ScTeCl in Pmmn; SG4; theoretical E_gap 0.40 eV
Hf5Zn intermetallic in P4/mmm, neutral native hafnium interstitial (Hf_i), 24-atom cell, Zn-rich; r²SCAN+D3(BJ)-ATM (remark: doubtful: it includes the strain energy of another functional's geometry); formation energy 4.20 eV